Computed values

Q: What does r2SCAN meta-GGA give for monoclinic CuAgAl intermetallic (space group C2/m)?
A: The energy of formation is -0.1 eV per atom.

Task: estimate the r2SCAN meta-GGA result for cubic copper chromium selenide (Cu3CrSe4) (space group P-43m).
Answer: shear modulus 18.4 GPa, Young's modulus 47.3 GPa, Poisson ratio 0.29, density 5.29 g/cm³, hydrostatic bulk modulus 37.1 GPa and universal anisotropy index 0.13

Task: estimate the r2SCAN+U result for triclinic lithium chromium vanadium oxide (Li4Cr3V3O12) (space group P-1).
Answer: mean Bader charge (Li) 0.91 e, mean Bader charge (Cr) 1.82 e, mean Bader charge (V) 2.09 e and mean Bader charge (O) -1.28 e

Q: What does r2SCAN+rVV10 give for tetragonal Rb2ReBr2Cl4 (space group I4/mmm)?
A: The Neel temperature is 31 K, the mean field temperature is 46 K, the Curie Weiss temperature is -85 K, the magnon bandwidth is 11 meV, the fastest magnon speed is 8.6 km/s and the slowest magnon speed is 3.9 km/s.

Q: What does r2SCAN meta-GGA give for orthorhombic YPtZn3 intermetallic (space group Cmcm)?
A: The energy of formation is -0.6 eV per atom.

Task: estimate the r2SCAN+rVV10 result for monoclinic rubidium thallium zinc bromide (RbTlZnBr4) (space group P21/m).
Answer: hole mass (along b) 1.6 m_e, hole mass (at 6° from a) 2.7 m_e and hole mass (at 6° from the normal to the ab plane) 3.7 m_e

Q: What does r2SCAN+rVV10 give for orthorhombic K2CuCl3F (space group Amm2)?
A: The mean electron mass is 6.60 electron masses.

Q: What does r2SCAN meta-GGA give for tetragonal Ti2Fe2RuIrGa2 (space group P-4m2)?
A: The density is 10 g/cm³.